NbBr3(ads) → NbBr2(ads) + Br(ads) on Si-terminated NbSi2(10-12) by r²SCAN+rVV10//rev-vdW-DF2 (remark: this method puts whole depositions too far uphill; the surface itself rearranges) => ΔE_rxn (species adsorbed separately) -0.04 eV
bare W(110) slab, reaction Si2Cl6 → Si2Cl3* + Cl* + Cl* + Cl* (in which further bonds part too), 1.13 nm² cell by r²SCAN+rVV10 (remark: not checked against measurements; other bonds change too) => ΔE_rxn (separated reactants → adsorbed products, surface annealed) -6.22 eV
HCl_ads → Cl_ads + H_ads on NiSi2(111), Si-terminated by r²SCAN+rVV10//rev-vdW-DF2 (remark: not checked against measurements) => ΔE_rxn (species adsorbed separately) -1.62 eV
clean (100) surface of TiN, reaction Ru(PhEt)(Et-chd) → Ru(PhEt)* + Et-chd* (Ru(PhEt)(Et-chd) = (1-ethyl-1,4-cyclohexadiene)(ethylbenzene)ruthenium) at a full inhibitor layer of acetic acid (bound by AcOH → C2H3O2* + ½ H2; 5.6 per nm²), less one molecule per cell,, 1.78 nm² cell by optB88-vdW//r²SCAN+rVV10 (remark: not checked against measurements) => reaction energy with the products still adsorbed, referenced to the separated reactants -1.21 eV